Simulation summary

Mn₃Ge (I4/mmm) by EV93 (remark: not the ground state) -> electronic DOS in a window of about ±0.2 eV centered on the Fermi energy 0.546 states/eV per atom, ⟨v_F⟩ 2.995 10⁵ m/s, spin polarization around the Fermi energy -30.31 %, maximum spin magnetic moment on a single atom 2.001 Bohr magnetons [lab value: ordered moment 1.7 μB (D0_22, for Mn, 298 K, composition Mn3.4Ge, site II, alternative solution)]